First-principles data

compound; symmetry; system; theory; remark; result
H₃O⁺-assisted Si–O bond scission by HF in the titanium silicate cluster Si(OH)₃-OTi(OH)₃ in water; -; extra explicit H2O: 3, etchant: 1 mol/L, preassociated, mechanism: associative; ωB97M-V/C-PCM//B3LYP-D4; "this method missed its lab check; the metal has fewer neighbors than in many solids, so may react far more easily than its film; the metal may hold too few waters; forms with a further bridge, which can be much lower, were left out"; "maximum Gibbs energy rise from the reactants or any minimum to a later transition state at 25 °C 52.9 kJ/mol; decadic logarithm of the Eyring–Polanyi rate per bond in s⁻¹ at 25 °C with the pre-formed etchant complex at 1 mol dm⁻³ 3.5"
amorphous In-Zn oxide (In:Zn = 1:3); -; "O atom (bonded to 2 In and 1 Zn; to 2 In and 2 Zn without the defect; 2.30 Å from the defect) at an O vacancy holding one H (charge +1; as H on metal; the missing O was bonded to 3 In and 1 Zn; nearest metals Zn at 2.0 Å, In at 2.1 Å, In at 2.2 Å, In at 2.7 Å and Zn at 2.8 Å)"; LAK on r2SCAN geometries; "such values missed their lab check; a learned potential made the glass; the sign means little, as η is near 1"; oxygen-17 quadrupolar coupling C_Q 2.49 MHz
gas-phase reaction PdCp(allyl) + H2O → PdCp(OH) + propene; -; -; transition-state theory on PBE0-D3(BJ); "not checked against measurements; the saddle lies below the separated products; a ground state's spin is unsure; the products need a change of spin; the barrier from the reactants' complex may be much higher"; "log10 of the rate per molecule in s⁻¹ at a co-reactant partial pressure of 100 Pa and 200 °C -8.0; log10 of the rate per molecule in s⁻¹ at a co-reactant partial pressure of 100 Pa and 300 °C -6.2; log10 of the rate per molecule in s⁻¹ at a co-reactant partial pressure of 100 Pa and 400 °C -4.9"
reaction Rh(acac)(CO)2* → Rh(acac)(CO)* + CO* on Rh(111) precovered with 5.1 H per nm²; -; 1.57 nm² cell, acac: acetylacetonate; harmonic transition-state theory on rev-vdW-DF2; "this method missed its lab check on clean surfaces' barriers; may be too fast, as any rise to the separated fragments isn't counted"; "log10 k_fwd (s⁻¹) at 200 °C 10.2; log10 k_fwd (s⁻¹) at 300 °C 10.7; log10 k_fwd (s⁻¹) at 400 °C 11.1; log10 of the unblocked reaction probability per gas-surface encounter at 300 °C (no blocking by the layer) 0.0"
a-In-Zn-O (cation ratio In:Zn = 5:1); -; Zn atom (bonded to 5 O at 1.93 to 2.41 Å), defect-free, melt-quenched sample 1; LAK on r2SCAN geometries; "such values missed their lab check; a learned potential made the glass"; QCC C_Q for Zn-67 31.3 MHz
HZO (HfZrO₄); Pc, No. 7; Fᵢ defect, chemically ordered alloy, most stable configuration on the diffusion path; r²SCAN; "a rival form or path lies close; not checked against measurements"; "relaxation volume for q = -1, EF at the VBM 6.0 Å^3; relaxation volume of the defect with charge -1, electron chemical potential at the CBM 3.9 Å^3"
dehydrated amorphous SiO₂ with strained, exposed Si sites and 1.4 free OH/nm²; -; C atom (bonded to 2 O and C) of intact adsorbed EtCOOH, adsorbate coverage of 0.69 per nm²; r2SCAN ΔSCF on r2SCAN+rVV10 geometries; "its lab check passed, but had no case like this; one small patch, and a learned potential made the glass; the surface is metastable, as it has a lower form; at best metastable, as a reacted form is lower; less sure, as electrons probably drifted into a level that the hole pulls down"; carbon 1s ionisation energy referred to the adsorbate-free surface's vacuum level after calibration against a single measured line 295.83 eV
neutral W atom interacting with a second neutral W atom in vacuum; -; lowest state identified, spin-unrestricted SCF; scalar-relativistic PBE0; unlike r2SCAN's; net unpaired electron count at an internuclear distance of 0.7 Å 0.00
N-substituted 4H-SiC (P63mc, dopant concentration 7.6×10²⁰ cm⁻³, 1.56% of Si positions); -; charge-neutral periodic doping, quasicubic site bonded to 4 carbon atoms, cell fixed to the undoped r2SCAN lattice, dopant site symmetry m, no spin-orbit interaction; TASK on r2SCAN geometries; "not checked against measurements; another form is close in energy, and other methods may prefer it"; "ΔE on doping (lowest sublevel of the split CB edge, majority spin) -0.139 eV; percentage spectral weight in the lowest-lying majority-spin level of the split conduction band bottom 21 %; dopant-induced energy shift of the second-lowest level arising from conduction-band-edge splitting in the majority-spin channel 0.043 eV; spectral weight of the second-lowest level into which the conduction band edge splits (majority spin) 64 %; shift on doping of the third-lowest level into which the conduction band edge splits (majority spin) 0.177 eV; spectral weight of the third-lowest level into which the conduction band edge splits (majority spin) 8 %"
rutile-type TiO₂ with 1 Si substituted for Ti per 8 formula units; -; fully strained epitaxial (110) film on SnO₂, P1 phase; GGA-PBEsol; "not checked against measurements; for one orientation of the dopants"; "lowest Γ-point optical phonon frequency (24-atom cell, no LO-TO splitting) 76 1/cm; ω_max(Γ) (optical modes, 24-atom cell, no LO-TO splitting) 947 1/cm"
an isolated pair of neutral Ca and Bi atoms; -; lowest electronic state found, head-on collision, by centre-of-mass energy; scalar-relativistic r2SCAN; "not checked against measurements; lacks spin-orbit coupling, which matters here"; "distance of closest approach r0 at E = 1 eV 2.249 Å; distance of closest approach r0 at E = 3 eV 2.076 Å; distance of closest approach r0 at E = 10 eV 1.803 Å; distance of closest approach r0 at E = 30 eV 1.512 Å; distance of closest approach r0 at E = 100 eV 1.187 Å"
clean GaN(000-1)-2×2 with Ga adatoms; -; "reaction GeH4(g) → GeH3* + H* (dissociative adsorption; GeH3 goes to the Ga adatom and H to the N rest atom) at an adatom and the nearest rest atom (bare Ga and bare N), 1.05 nm² cell"; RPBE//r2SCAN+rVV10; not checked against measurements; "energy of adsorption before reaction, with negative values for bound states 0.02 eV; reaction energy ΔE, separated reactants → product -2.79 eV"
a-InGaZnO₄ at a low density of 4.75 g/cm³; -; "O atom (bonded to 2 In and 1 Zn; 2.94 Å from the defect) at an O vacancy holding two H (charge +2; as one H on metal and a hydroxyl; the missing O was bonded to 2 In, 1 Ga and 1 Zn; nearest metals Zn at 2.0 Å, Ga at 2.1 Å, In at 2.6 Å, In at 2.7 Å and Ga at 3.3 Å)"; LAK on r2SCAN geometries; "such values missed their lab check; a learned potential made the glass"; oxygen-17 quadrupolar coupling C_Q 5.30 MHz
transformation of SiH₂(NH₂)(NHSiH₃) plus H₂O into SiH₂(OH)(NH₂) plus SiH₃(NH₂) under aqueous conditions; -; 1 M in pure H2O, no dissociation, no explicit solvent waters; ωB97M-V/C-PCM//B3LYP-D4; checked against only a few measurements; reaction Gibbs energy ΔrG at 25 °C -43.4 kJ/mol
bare Ru(0001); -; "reaction Si(nBu)(OH)3 → C4H11O3Si* + H* (by C-H scission; Si(nBu)(OH)3 = butyltrihydroxysilane), 1.01 nm² cell, gas at 10 Pa"; transition-state theory on r2SCAN+rVV10; "this method missed its lab check on sticking probabilities; assumes that the H is carried off; crowded by its periodic images; with estimated vibrations"; "base-10 logarithm of the per-site net rate in s⁻¹ at 150 °C, assuming no competing reactions 4.3; base-10 logarithm of the per-site net rate in s⁻¹ at 250 °C, assuming no competing reactions 4.3; base-10 logarithm of the per-site net rate in s⁻¹ at 350 °C, assuming no competing reactions 4.3; base-10 logarithm of the per-site net rate in s⁻¹ at 450 °C, assuming no competing reactions 4.2"
a-Ga-Zn-O (cation ratio Ga:Zn = 1:2); -; "Zn atom (neighbours O at 1.94, 1.96 and 1.97 Å; nearest metal Zn at 2.67 Å; 1.73 Å from the defect) at an O vacancy (charge +1; the missing O was bonded to 4 Zn; nearest metals Zn at 1.7 Å, Zn at 1.7 Å, Zn at 2.2 Å, Zn at 3.2 Å and Zn at 3.3 Å)"; HSE06 on r2SCAN geometries; "not checked against measurements; a learned potential made the glass; the structure isn't a minimum in HSE06; the isotropic part lacks core polarization; this form is never the stable one in HSE06"; "⁶⁷Zn Fermi contact coupling constant 257 MHz; smallest-magnitude principal value of the ⁶⁷Zn hyperfine tensor 243 MHz; intermediate-magnitude principal value of the ⁶⁷Zn hyperfine tensor 247 MHz; ⁶⁷Zn hyperfine principal value (largest in magnitude) 280 MHz"
bare W(110) substrate; -; ordered monolayer of the thiol C11H24OS (R-SH → RS* + ½ H2, R = 11-hydroxyundecyl), packing density 4.04 molecules/nm², 2 per supercell; r2SCAN+rVV10 on rev-vdW-DF2 geometries; "this kind of calculation missed its lab check; such changes were mostly too negative"; ΔΦ -1.83 eV
amorphous In₂O₃ (a-In₂O₃); -; "O atom (neighbours In at 2.06 Å (which has 4 O), In at 2.21 Å (4 O), In at 2.24 Å (5 O); 2.84 Å from the defect) at an O vacancy (charge 0; the missing O was bonded to 3 In; nearest metals In at 1.7 Å, In at 2.0 Å, In at 2.6 Å, In at 3.8 Å and In at 3.8 Å), spectral broadening 1 eV, measured ZnO peak used as the energy calibration standard"; r2SCAN with half a core hole; "such values missed their lab check; a learned potential made the glass; it may ionize in a larger cell"; energy position of peak 5 of 5 in the O K-edge X-ray absorption near-edge structure 546.5 eV
CH₂N(a) → HCN(a) + H(a) on Al₃Sc(111)-Al/Sc; -; -; r2SCAN+rVV10//rev-vdW-DF2; not checked against measurements; ΔE_rxn (species adsorbed separately) 0.11 eV
initially bare amorphous HfO2, after replacing 5.0 O per nm² by S; -; 1.20 nm² cell; rev-vdW-DF2//r2SCAN+rVV10; "a rebuilt layer, which a real surface needn't reach; one patch of a glass that a learned potential made"; vacuum-level shift ΔE_vac from the unmodified surface, with the slab-interior potential as reference 0.82 eV
an adlayer of CHC on Si-terminated NiSi2(111); -; 1.15 nm² cell; optB88-vdW//rev-vdW-DF2; "not checked against measurements; the surface itself rearranges; lies above a mixture of thinner and denser layers in rev-vdW-DF2"; "average formation energy per adsorbate with respect to CH₄ and H₂ gases, 2.6 adsorbates/nm² 3.51 eV; average formation energy per adsorbate with respect to CH₄ and H₂ gases, 3.5 adsorbates/nm² 3.47 eV; average formation energy per adsorbate with respect to CH₄ and H₂ gases, 9.5 adsorbates/nm² 3.68 eV"
polar orthorhombic (Pca21) Hf0.5Zr0.5O2 with Al on 3.12% of the cation sites and F on 1.56% of the anion sites; -; stress-free, one quasi-random Zr16Hf15AlO63F cell, uniform polarization reversal with oxygen crossing the cation planes, through Pbcm; r2SCAN+rVV10; -; "average volume per cation in the transition-state structure 32.55 Å^3; calculated Eg (at the transition state) 4.66 eV"
H-Ge(100) (2×1, singly terminated dimer atoms) relative to a-SiO₂ at a surface OH coverage of 4.1 nm⁻²; -; initial uptake of PH3 with no inhibitor, precursor pressure at the surface 10 Pa; transition-state theory on ωB97M-V//r2SCAN+rVV10 (no better than guessing on published processes); "r2SCAN+rVV10 missed its lab check on sticking probabilities; first steps on ideal surfaces, not a film's selectivity; one patch of a glass that a learned potential made; the limits are for a further step that takes 1 s or no time; the slab has a lower form; this approach missed its lab check on selectivity"; "lower-bound log10 uptake selectivity (rate on H-terminated Ge over rate on SiO₂) at 400 °C 4.1; lower-bound log10 uptake selectivity (rate on H-terminated Ge over rate on SiO₂) at 500 °C 1.9; lower-bound log10 uptake selectivity (rate on H-terminated Ge over rate on SiO₂) at 600 °C 0.2; upper bound on log10 of the ratio of the uptake rate on H-terminated Ge to that on SiO₂ at 400 °C 8.3; upper bound on log10 of the ratio of the uptake rate on H-terminated Ge to that on SiO₂ at 500 °C 8.8; upper bound on log10 of the ratio of the uptake rate on H-terminated Ge to that on SiO₂ at 600 °C 8.2"
amorphous In-Ga-Zn-O (In:Ga:Zn = 2:1:1); -; O atom (bonded to 4 In at 2.10 to 2.30 Å), defect-free, melt-quenched sample 7; LAK on r2SCAN geometries; "such values missed their lab check; a learned potential made the glass"; oxygen-17 quadrupolar coupling C_Q -2.29 MHz
LaRh3Si2; Imma; r2SCAN structure, axes c < a < b; LAK; -; vF (Fermi-surface average) 5.70 ×10⁵ m/s
B-niobium pentoxide; -; Gd_Nb defect; r2SCAN with HSE06 band edges; "the host's gap is unsure; the carriers probably lie mostly on the host's atoms; 4f levels left out"; "(0/-2) defect level above the top of the valence band 1.13 eV; (0/-2) defect level below the bottom of the conduction band 2.93 eV"
[Al(C₂H₃O₂)₂(H₂O)₄]⁺ in aqueous solution; -; "octahedral, singlet, ligand bound by 2 carboxyl O; ligand, in any protonation state: acetate"; B3LYP-D4/C-PCM with no outer waters; -; "aluminum–carboxyl oxygen bond length 1.851 Å; shortest Al–OH2 bond length 1.927 Å; largest Al–Ow bond distance 1.956 Å"
amorphous In-Ga-Zn-O (In:Ga:Zn = 2:2:1); -; "O atom (bonded to 2 Ga and 2 Zn; 2.46 Å from the defect) at interstitial H (charge +1; as a hydroxyl; nearest metals Ga at 2.2 Å, Ga at 2.5 Å, Ga at 2.7 Å, In at 2.8 Å and Ga at 3.3 Å)"; LAK on r2SCAN geometries; "such values missed their lab check; a learned potential made the glass"; oxygen-17 quadrupolar coupling C_Q -2.68 MHz
gaseous Co(SiCl3)(CO)4; -; name: tetracarbonyl(trichlorosilyl)cobalt; ωB97X-D3(BJ); -; zero-point energy correction 1.114 eV
gaseous Co(OSi(NH2)3)(CO)2; -; -; PW6B95-D3(BJ)//ωB97X-D3(BJ); a ground state's spin is unsure; ES − ET 9.7 kJ/mol
dissociation of Ti(CH₃C(CH₂)CH₃)I3* into TiI₃* and CH₃C(CH₂)CH₃* on Al-terminated γ-TiAl(110); -; -; r2SCAN+rVV10//rev-vdW-DF2; "the same calculation in rev-vdW-DF2 missed its lab check; the energy of spin polarization is rev-vdW-DF2's; only an estimate, as no saddle converged; the slab's lower magnetic state isn't used"; energy barrier for the surface reaction from the adsorbed initial state 0.28 eV
ZnO:Sr (8.33 cat%), layered hexagonal structure with the layers fixed flat; -; relaxed lattice parameters and positions (zero stress), one Zn₄₄Sr₄O₄₈ SQS, no configurational averaging; DFT-LDA; not checked against measurements; ΔE vs. wurtzite (B4) 128.7 meV per formula unit